HSE06 hybrid DFT predicts that YAlSi2 (space group P-3m1) has a computed band gap E$_g$ of 0.0 eV. TM predicts that a strontium-on-potassium substitution in ordered K$_{0.5}$Na$_{0.5}$C (space group Pnma) (1 in 8) has a M$_{tot}$ per cell of 0.994 μ_B and a maximum local spin moment of 0.093 μ_B.